| Compound | Symmetry | System | Functional | Remark | Result |
|---|---|---|---|---|---|
| Co3Ni7 | C2/m | neutral vacancy on the nickel sublattice (site 4 of 4), 30-atom cell | HSE | doubtful: the run may have ended in a false, metastable or unconverged electronic or spin state | DOS within ~0.4 eV of E_F 0.280 states/eV per atom; spin polarization near E_F -25.11 %; total spin magnetic moment of the cell 32.94 μB; maximum site-projected spin moment 2.244 μB |
| HfSn4S2Se8 | P3m1 | phosphorus at the sulfur position (site 2 of 2), 12.5% P | r²SCAN+D3(BJ) | - | total spin magnetic moment of the cell 1 μB; maximum site-projected spin moment 0.407 μB |
| Hf3Zr3ZnBi2 | P31m | neutral Hf-on-Bi antisite, 27-atom cell, from the pure elements | r²SCAN+SOC | doubtful: it includes the strain energy of another functional's geometry | defect formation energy 2.58 eV |
| YSc2Pd3 | P4/mmm | - | GGA-PBEsol | - | lowest ω_opt(Γ) (< 0 if imaginary) 66.44 cm-1 |
| Ba4LaO5 (100) surface | I4 | 12.8 Å film | SevenNet-l3i5 (machine-learned potential) | - | surface formation energy 0.23 J m-2 |
| Sc8AsP5S2 | Immm | - | PET-OMAD-S (machine-learned potential) | - | speed of sound (shear waves, polycrystal) 4.109 km/s; Debye temperature derived from elastic moduli 517.0 K |
| Sn2Se3Te | Pm | sheet, 1 layer | HSE06+D3 | - | average nearest-neighbor distance ⟨d_NN⟩ 2.733 Å; vertical distance between the top and bottom atoms 3.353 Å; lattice parameter a 3.889 Å; length of lattice vector b 6.705 Å |
| Y5Ag | P4/mmm | tantalum at the yttrium position (site 1 of 3), 1 in 20 | r²SCAN+SOC | - | DOS within ~0.4 eV of E_F 1.296 states/eV per atom |
| Tl2TeCl2Br4 | C2/m | (001) surface, 12.1 Å film | WC | - | valence band maximum below the vacuum level 6.40 eV |
| YPd2Ga (100) surface | Pnma | 10.9 Å film | r²SCAN+D3(BJ)-ATM | - | theoretical bandgap energy 0.00 eV |
| beta-cuprous aluminum tetrachloride | - | tellurium at the chlorine position (site 1 of 4), 1 in 16 | r²SCAN | - | total spin magnetic moment of the cell 1.002 μB; maximum site-projected spin moment 0.388 μB |
| Al3GaTe10 | P1 | - | DFT-LDA | - | CBM effective mass 0.48 m₀ |
| Re2Al | I4/mmm | - | GGA-PBEsol | doubtful: it relaxed to a cell whose proportions differ from the given one's by over 8% | cell volume per atom 14.1 Å^3/atom |
| PdNi3B2 | Fmm2 | neutral vacancy on the palladium sublattice, 36-atom cell, from the pure elements | r²SCAN | - | defect formation energy 0.96 eV |
| Ni3Sn2Sb (110) surface | Cmcm | 11.8 Å film | HSE | - | theoretical bandgap energy 0.00 eV |
| Mg3Y3AuCu2 (10-10) surface | P-62m | 19.2 Å film | v2-sregTM | - | DOS within ~0.2 eV of E_F 0.927 states/eV per atom |
| RhPd6Ni | P4/mmm | - | GGA-PBEsol | - | DOS within ~0.4 eV of E_F 1.640 states/eV per atom; spin polarization near E_F -21.45 %; maximum site-projected spin moment 0.860 μB |
| In2PBi | I-42d | (110) surface, 4.5 Å film | HSE | doubtful: it includes the strain energy of another functional's geometry | surface formation energy 0.33 J m-2 |
| LaY5Ir2O14 | C2/m | - | GGA-PBEsol | - | theoretical bandgap energy 0.00 eV |
| Ni2CuIn2 | P-3m1 | manganese at the copper position, 1 in 6 | HSE | - | DOS within ~0.4 eV of E_F 0.363 states/eV per atom; spin polarization near E_F -2.07 %; total spin magnetic moment of the cell 4.683 μB; maximum site-projected spin moment 4.289 μB |
| Cr2C (dichromium carbide) | I4/mcm | - | r²SCAN-L | - | cell volume per atom 8.9 Å^3/atom |
| Zr3NiCu2Al3 (10-10) surface | P-62m | 22.5 Å film | BEEF-vdW | - | vacuum work function 3.57 eV |
| Ga2Ge2O7 (010) surface | P21/c | 9.7 Å film | r²SCAN | - | surface formation energy 1.06 J m-2 |
| TaCoNiAl | F-43m | Nb substituting for Ta, 1 in 8 | HSE | doubtful: it includes the strain energy of another functional's geometry | substitutional energy -6.66 eV |